Calculated properties

formula & symmetry & case & functional & remark & result \\
\hline
diamond cubic Si & Fd-3m & Be on Si's site, charge -1, C3v but nearly Td symmetry & HSE06 at r2SCAN's lattice & - & mean bond length d_Be–Si from the defect Be to its 3 nearest Si atoms (64-atom host supercell) 2.211 Å \\
acetylacetone (enol) adsorbed on a free monolayer of WSe2 & - & coverage 0.66 per nm², intact & r2SCAN+rVV10 & - & Q$_{Bader}$(adsorbate), net -0.02 e; adsorption-induced vacuum level shift -0.21 eV \\
aqueous [Fe(NO3)2(H2O)4]⁺ & - & octahedral, sextet, ligand bound by 2 O; ligand, in any protonation state: nitrate & B3LYP-D4/C-PCM with no outer waters & - & O–H bond length for the most positively charged H 0.974 Å; vibrational ZPE 345.5 kJ mol⁻¹; CN of Fe 6 \\
Si-terminated bare CoSi$_{2}$(111) surface (outermost trilayer Si-Co-Si) & - & N atom (in N2; bonded to N) of reacted N2O (split into N2 (on Co) and O (on Si)), coverage 0.91 per nm² & r2SCAN ΔSCF on r2SCAN+rVV10 geometries & its lab check passed, but had no case like this; other products may be lower & N 1s core-level binding energy relative to E$_{F}$ (calibrated against one experimental peak) 398.58 eV \\
amorphous SiOCN with 11% H (modelled as Si40O40N18C10H14) & - & one CO2 molecule, at one cell's lowest site, centred 3.1 Å from the nearest atom of the undisturbed glass, closest contact O to H 2.70 Å, at rest & r2SCAN+rVV10 & the glass is a bond-switching model; for the intact gas, which may also react with the glass & atoms-in-molecules (AIM) net molecular charge -0.02 e; bond length (maximum over the molecule's bonds) 1.170 Å; greatest distance moved by any atom of the glass 0.05 Å; E$_{strain}$ (glass) 0.01 eV \\
Si$_{0.5}$Ge$_{0.5}$(100)-(2×1) with its dimer atoms each bearing one H & - & etch step (*Si)2(*SiH)GeH + H2O(g) → (*Si)2GeH(OH) + *SiH2 (H2O breaking the Ge-Si dimer bond), at a site where one Ge atom starts bonded to H at 1.54, Si at 2.40, Si at 2.41, Si at 2.44 Å, 1.22 nm² cell & RPBE//r2SCAN+rVV10 & r2SCAN+rVV10 missed its lab check on barriers; one random arrangement of the alloy & activation barrier relative to the adsorbed state 1.48 eV; E$_{TS}$ − E$_{separated}$ reactants 1.57 eV; reverse barrier 1.15 eV; overall activation barrier (maximum energy increase from any state to a subsequent one) 1.57 eV \\
trigonally bonded (sp²) a-BN & - & reaction B-N + NH3 → B-NH2 + H-N of one molecule with one B-N bond, mean over 3 typical bonds & PBE0-D3(BJ) on r2SCAN+rVV10 geometries & barely checked against measurements; the glass is a bond-switching model; probably about 0.2 eV too low, to judge by coupled cluster on molecules; at some sites the attacked bond doesn't fully break & E$_{TS}$ (vs. free gas + empty glass) 1.69 eV \\
cyclo[C(CHCH$_{3}$)CCCHCH](a) → cyclo[C(CHCH$_{2}$)CCCHCH](a) + H(a) step on a NiSi$_{2}$(111) slab with Si termination & - & - & RPBE//rev-vdW-DF2 & - & transition-state energy relative to the adsorbed reactant 0.99 eV \\